At the r2SCAN+rVV10 level, w-Al₀.₇₅Sc₀.₂₅N:B with B at 8.33% of cation sites (stress-free, one quasi-random Al32Sc12B4N48 cell, uniform polarization reversal through the layered hexagonal structure) shows a ferroelectric polarization Ps along c, half of the total reversal 2P_s of 122.4 μC/cm2, an average relative displacement of anions and cations on polarization reversal of 1.117 Å and an effective charge per anion over the polarization reversal path of -3.02 e.
At the transition-state theory on PBEsol with r2SCAN+rVV10's prefactor level, a single Co adatom on clean AlN(10-10) (remark: the same calculation in r2SCAN+rVV10 missed its lab check on barriers; assumes that the spin changes freely along the path; functionals disagree on its spin) shows a single-path hopping rate in the most favorable direction at 25 °C of 13 s⁻¹, a single-path hopping rate in the most favorable direction at 100 °C of 2400 s⁻¹, a single-path hopping rate in the most favorable direction at 250 °C of 930000 s⁻¹ and a single-path hopping rate in the most favorable direction at 400 °C of 2.5e+07 s⁻¹.
At the r2SCAN with semicore states level, an O atom (bonded to 1 In and 2 Ga at 1.85 to 2.09 Å) in low-density amorphous structure of InGaZnO₄ at 5.24 grams per cubic centimetre (defect-free, quenched sample 5) (remark: such values missed their lab check; a learned potential made the glass) shows a nuclear quadrupole coupling constant C_Q of ¹⁷O of 5.42 MHz.
According to RPBE on rescaled PBEsol geometries, the step along [011] on the Al-ended (100) surface of RuAl (Pm-3m) (unreconstructed, one layer high) (remark: the same calculation in r2SCAN+rVV10 missed its lab check) has a formation energy per unit step length extrapolated to the non-interacting step limit from terrace widths between 4.2 and 12.6 Å of 268.9 meV/Å.
At the rev-vdW-DF2 level, cyclo[CCH2CH2CHCHCH2CH2CH] adsorbed on Si-terminated IrSi(011) (axes b < a < c) (remark: this method missed its lab check) shows a formation energy ΔEf with respect to gaseous CH₄ and H₂ of 7.12 eV.
At the r2SCAN + spin-orbit coupling + Boltzmann transport with a constant mean free path level, orthorhombic LuIrGe (Pnma) (r2SCAN structure, axes b < a < c) (remark: the same calculation in r2SCAN missed its lab check; the mean Hall coefficient's sign depends on the scattering that is assumed) shows an ordinary Hall coefficient for B ∥ a and ωcτ ≪ 1 at 295 K (RH < 0 for electrons) of 8.57 ×10⁻¹⁰ m³/C, an ordinary Hall coefficient R0 at 295 K in a weak field parallel to b (negative for electron-like carriers) of 2.95 ×10⁻¹⁰ m³/C, a low-field ordinary Hall coefficient RH at 295 K for B ∥ c of -15.2 ×10⁻¹⁰ m³/C and a low-field ordinary Hall constant at 295 K, averaged over field directions (positive if hole-like) of -1.24 ×10⁻¹⁰ m³/C.
According to rev-vdW-DF2, AlH₂I/γ-TiAl(110) (Al-terminated) (remark: a bond is so stretched that an adsorbate may be little more than its pieces) has a change in zero-point energy upon adsorption of 0.07 eV, a net Bader charge of the adsorbate of -1.37 e, a ΔΦ_ads at an area of 1.37 nm² per adsorbate of 0.31 eV and an ω_max of the adsorbate (harmonic) of 1350 cm^-1.
At the r2SCAN+rVV10 level, polar orthorhombic (Pca21) Hf0.5Zr0.5O2 ((101) film at +2% biaxial strain, one quasi-random Hf16Zr16O64 cell, single domain, axis 1 the long one and 3 along the polarization as counted from fluorite) shows a clamped-ion piezoelectric constant e33 of 0.63 C/m², an ionic contribution to the piezoelectric coefficient e33 of -2.20 C/m² and a clamped-ion component C33 of the elastic tensor of 427 GPa.
According to r2SCAN, one additional N atom incorporated in an amorphous Ru₅₀Ta₅₀ matrix (in one cell, at the most stable site, with nearby atoms Ta 2.03, Ta 2.07, Ta 2.15, Ta 2.22, Ta 2.22 Å away) (remark: a learned potential made the glass) has a partial charge on nitrogen from Bader analysis of -1.71 e, an estimated partial volume per N atom of 6.3 Å³ and a maximum host-atom displacement d_max (found for tantalum) of 0.41 Å.
According to PBEsol on r2SCAN geometries, solute Ru atoms in cubic CoSi₂ (cobalt disilicide) (Fm-3m) (rich limits set by the pure elements or spontaneous vacancies, ignoring other compounds) (remark: the same calculation in r2SCAN missed its lab check; this route is in doubt) has an activation energy for Co-vacancy-mediated diffusion at equilibrium under Co-rich conditions, referenced to the most stable site of 5.96 eV and an equilibrium activation energy Q for diffusion via Co vacancies in the Si-rich limit, measured from its lowest-energy site of 2.67 eV.
According to HSE06-D3(BJ)//r2SCAN+rVV10, the reaction [C6H6N]* + HfCl4 → Cl* + [C6H6N]HfCl3 at a full inhibitor layer of aniline (bound by aniline + OH* → C6H6N* + H2O; 4.2 per nm²), less one molecule per cell, on amorphous HfO₂ surface bearing 6.7 OH groups per nm² (1.19 nm² cell) (remark: not checked against measurements; one patch of a glass that a learned potential made) has a ΔE_rxn (separated reactants → separated products) of 0.22 eV.
According to B2GP-PLYP-D3(BJ)//ωB97X-D3(BJ), the gas-phase dissociative electron attachment e⁻ + Ti(OiPr) → Ti⁻ + OiPr (remark: not checked against measurements; a ground state's spin is unsure) has a thermochemical threshold at 0 K of 4.05 eV.
According to rev-vdW-DF2//r2SCAN+rVV10, the reaction Cl(g) → Cl(surface) on initially bare GaAs(110), after adsorbing 1.5 Cl per nm² (1.35 nm² cell) (remark: r2SCAN+rVV10 missed its lab check on metals) has a mean differential reaction energy over the range from zero to this coverage of -2.97 eV.
According to RPBE, thorium at the Σ5 (310)[001] symmetric tilt grain boundary in fcc iridium (one solute atom per 0.94 nm²) (remark: the same calculation in r2SCAN missed its lab check) has a segregation energy at the preferred site with respect to the substitutional position in bulk Ir (negative = exothermic) of -3.61 eV.
At the ωB97M-V/SMD//B3LYP-D4 level, the aqueous Si-Si cleavage reaction between HF and the SiH₂(OH)-Si(SiH₃)₃ cluster model of silicon (3 further explicit waters, etchant at 1 mol/L, associative path) (remark: this method missed its lab check; the change with temperature is unreliable) shows an overall free-energy barrier ΔG‡ (80 °C, largest climb from the reactants or any earlier minimum) of 63.6 kJ/mol and a log10(k_Eyring/s⁻¹) per bond at 80 °C with 1 mol/L etchant of 3.5.
According to RPBE-D3(0) on r2SCAN+rVV10 geometries, a free-standing graphene sheet with a six-atom vacancy (one ring), N substituted at its 6 edge sites and one H₂S molecule on top (remark: r2SCAN+rVV10 missed its lab check on the few such cases measured; the molecule can also react with the sheet; partly strain, at r2SCAN+rVV10's lattice constant) has a ΔE (free gas → permeation TS) of 0.93 eV.